| Formula | Space group | Case | Method | Result | observed |
|---|---|---|---|---|---|
| chalcopyrite GaCuS2 | I-42d, no. 122 | - | PET-MAD-S 1.6+D3(BJ) (machine-learned potential) | C44 46.97 GPa; ν (Hill average) 0.324; longitudinal wave velocity of the polycrystalline aggregate 5.317 km/s; v_t (polycrystal) 2.715 km/s; θ_D from the mean sound velocity 343.5 K | Debye temperature = 356 K (T to 0 K limit) |
| SrSbVO5 | P-1, no. 2 | -3% (100) biaxial strain | DFT-HSE06 | computed direct gap E_g,dir 3.580 eV; E_strain 6.627 meV atom⁻¹; average in-plane stress (σ_xx + σ_yy)/2 (tensile > 0) -2.028 GPa | - |